Computed values

## 3R-molybdenum diselenide in R3m, rhombohedral
r2SCAN+rVV10 results
rms displacement along one axis at 298 K (Mo): 0.070 Å
rms displacement along one axis at 298 K (Se): 0.078 Å

## VFeRuAl in F-43m, cubic
DFT-r2SCAN results
mean on site force constant (V): 203 N/m
mean on site force constant (Fe): 200 N/m
mean on site force constant (Ru): 291 N/m
mean on site force constant (Al): 198 N/m